Simulation summary

[PBEsol on HSE06 geometries] m-HfO2, Te_O, charge -1, spin 1/2, on the O site with 3 Hf at a mean 2.08 Å, about C1 symmetry, nucleus: Hf with 7 O at 2.05 to 2.24 Å, 3.45 Å from the atom with the most spin (remark: hardly checked against measurements for such a metal; the orbital term is left out, and may be large; the isotropic part lacks core polarization): ¹⁷⁷Hf isotropic hyperfine parameter a_iso = 7.01 MHz, ¹⁷⁷Hf anisotropic hyperfine parameter b (A∥ = a + 2b) = -0.36 MHz